First-principles data

Formula & Space group & System & Theory & Mean outward NN displacement Δr around the defect [Å] & max. displacement of host atoms [Å] \\
\hline
Ni2TlSe2 & I4/mmm & neutral Se-on-Tl antisite, 25-atom cell & r²SCAN & -0.020 & 0.417 \\
Y4ZnGa3 & Pmm2 & neutral Zn-on-Y antisite (next to 6 Ga and 1 Zn), 32-atom cell & r²SCAN & -0.002 & 0.070 \\